| Formula | experiment | Functional | Remark | Result |
|---|---|---|---|---|
| rhombohedral zinc metatitanate (10-14)/orthorhombic magnesium dititanate (001) junction | - | r²SCAN+rVV10 | - | work of interfacial separation 1.10 J/m^2; shortest interatomic distance across the interface 1.92 Å; dipole-induced potential shift at the interface 0.51 eV |
| P63/mmc BN(0001) on P42/nmc ZrO2(101) | - | r²SCAN+rVV10 with HSE06 band edges | - | VBO (BN relative to ZrO<sub>2</sub>) 2.16 eV; CBO (BN relative to ZrO<sub>2</sub>) 1.99 eV |
| Zr<sub>2</sub>Ag/indium phosphide (100) metal-semiconductor junction | - | r2SCAN | - | interfacial energy -1.37 J/m^2 |
| gold(001) coating on β-gallia-structured gallium oxide (010) | Au on Ga2O3 (β): Schottky barrier for electrons 1.38 eV (I-V) | r²SCAN+rVV10 with HSE06 band edges | - | n-SBH 1.83 eV |
| cubic ZrMo<sub>2</sub>(100)/trigonal calcium iodide (0001) junction | - | r²SCAN+rVV10 | this method failed a lab check: work of separation | work of interfacial separation 0.59 J/m^2 |
| hexagonal ScAl<sub>3</sub>C<sub>3</sub>(0001)/orthorhombic lanthanum yttrium oxide (110) junction | - | r²SCAN+rVV10 | - | work of interfacial separation 1.91 J/m^2; shortest interatomic distance across the interface 2.02 Å; dipole-induced potential shift at the interface 1.11 eV |
| silver(111) coating on lithium chloride (001) | - | r²SCAN+rVV10 with HSE06 band edges | - | n-SBH 3.77 eV |
| orthorhombic yttrium fluoride (101)/CaF2-type nickel disilicide (111) junction | - | r²SCAN+rVV10 | this method missed its lab check | out-of-plane high-frequency dielectric constant of the film 2.56 |
| hexagonal Ti<sub>2</sub>GaC(0001) on monoclinic tantalum pentoxide (110) | - | r²SCAN+rVV10 with HSE06 band edges | this method failed a lab check: a barrier's change between two metals on one substrate | n-SBH 0.53 eV; p-SBH 4.16 eV |
| FeB-type zirconium monogermanide (110)/tetragonal zirconium trialuminide (001) junction | - | r²SCAN+rVV10 | - | work of interfacial separation 2.19 J/m^2; shortest interatomic distance across the interface 2.51 Å; ΔΦ (ZrGe relative to ZrAl<sub>3</sub>) -0.28 eV |
| Pm-3n V3Sn(100) on P6/mmm LaZn5(11-21) | - | r²SCAN+rVV10 | - | work of interfacial separation 2.89 J/m^2; shortest interatomic distance across the interface 2.63 Å; ΔΦ (V<sub>3</sub>Sn relative to LaZn<sub>5</sub>) 0.80 eV |
| OsY on top of amorphous hafnium oxide | - | r²SCAN with HSE06 band edges | a learned potential made the glass; doubtful | p-SBH 4.467 eV |
| tetragonal titanium aluminide (110) on zircon-type zirconium silicate (100) | - | r²SCAN+rVV10 with HSE06 band edges | this method failed a lab check: a barrier's change between two metals on one substrate | n-SBH 1.54 eV; p-SBH 4.95 eV |
| Fd-3m TiW(100) [bcc (100)] on I4/mmm Sr2ZnN2(001) | - | r²SCAN+rVV10 | - | shortest interatomic distance across the interface 1.85 Å; dipole-induced potential shift at the interface 3.24 eV |
| crystalline HfNb on top of amorphous hafnium silicate, with 4.5 interfacial O atoms per nm² | - | r2SCAN | a learned potential made the glass | metal work function after separation from the dielectric 3.728 eV; unrelaxed work of separation 2.478 J/m^2 |
| dizirconium silicide/silicon(100) metal-semiconductor junction, with Mo segregated at the interface | - | r2SCAN | - | interfacial energy 0.60 J/m^2 |